First-principles data

MS1 predicts that tetragonal Co8RhPt [P4/m, no. 83] has a net magnetization of 1.59 μ_B/atom. PBEsol+DMFT gives trigonal PdCoIr2Si2 [P3m1, no. 156] ((0001)-plane biaxial strain: -2%) a largest long-lived d-shell local moment in the paramagnetic state of 1.199 Bohr magnetons, a largest unscreened (instantaneous) d-shell local moment of 1.677 Bohr magnetons and an effective mass enhancement of 2.320.